Calculated properties

BaHg₂O₂Cl₂ (space group P4/mbm) / r²SCAN / V_zz(Hg) -56.2 ×10²¹ V/m² / EFG asymmetry parameter η at the Hg site 0.06
Sc2PtSn2 (space group C2/m) / r²SCAN / V_zz(Pt) -8.15 ×10²¹ V/m² / EFG asymmetry parameter η at the Pt site 0.89
BaPtAl4Ge2 (space group R-3m) / r²SCAN / V_zz(Pt) -12.8 ×10²¹ V/m² / EFG asymmetry parameter η at the Pt site 0.00
Mn4Pd5Au (space group C2/m) / r²SCAN / V_zz(Au) 12.6 ×10²¹ V/m² / EFG asymmetry parameter η at the Au site 0.91 / absolute value of eQV_zz/h at the gold nucleus 166 MHz / highest ν_NQR(Au) 93.8 MHz
La₅Ir₂Ge₅ (space group C2/m) / r²SCAN / V_zz(Ir) 37.8 ×10²¹ V/m² / EFG asymmetry parameter η at the Ir site 0.27 / absolute value of eQV_zz/h at the iridium nucleus 746 MHz / highest ν_NQR(Ir) 378 MHz
La3Pt3Bi4 (space group I-43d) / r²SCAN+rVV10 / V_zz(Pt) -5.27 ×10²¹ V/m² / EFG asymmetry parameter η at the Pt site 0.00
CaNiIrP₂ (space group I4̄m2) / r²SCAN / V_zz(Ir) -5.79 ×10²¹ V/m² / EFG asymmetry parameter η at the Ir site 0.00 / absolute value of eQV_zz/h at the iridium nucleus 114 MHz / highest ν_NQR(Ir) 57.1 MHz
Rb₂AuIBr₆ (space group P2₁/c) / r²SCAN+rVV10 / V_zz(Au) 5.14 ×10²¹ V/m² / EFG asymmetry parameter η at the Au site 0.07